First-principles data

[a mean-field microkinetic model on r2SCAN+rVV10//rev-vdW-DF2 (worse than guessing on published processes)] Ir(Me-amd)(CO)2/H2 process for thermal Ir ALD on Ir(111), doses: 10 Pa for 2 s then 100 Pa for 10 s, with 5 s purges, Me-amd: N,N'-dimethylacetamidinate (remark: this model missed its lab check; the model has no sink for the precursor's carbon, so any that stays limits growth; self-limited growth): net Ir growth per cycle at 300 °C = 5.7 atoms/nm²